{"compound": "HfO2", "space_group": "Pca2_1, #29", "system": "substitutional Y on the Hf site next to substitutional N on the O site (YHf–NO), in its lowest form at each charge", "method": "HSE06", "remark": "the supercell may bias an open shell's anisotropy; not checked against measurements", "dE_f/dε_∥ ((001) biaxial strain, tension positive, charge state +1, EF = E_VBM) [meV/%]": -208, "∂E_form/∂ε for [100] uniaxial loading with free lateral relaxation, tensile strain positive, charge +1, Fermi energy at the VBM [meV/%]": -20}
{"compound": "θ-Al2O3", "space_group": "C2/m", "system": "N on O's site next to Si on Al's site, in its lowest form at each charge", "method": "r²SCAN", "remark": "the supercell may bias an open shell's anisotropy; not checked against measurements", "dE_f/dε_∥ ((001) biaxial strain, tension positive, charge state +1, EF = E_VBM) [meV/%]": -59, "∂E_form/∂ε for [100] uniaxial loading with free lateral relaxation, tensile strain positive, charge +1, Fermi energy at the VBM [meV/%]": -28}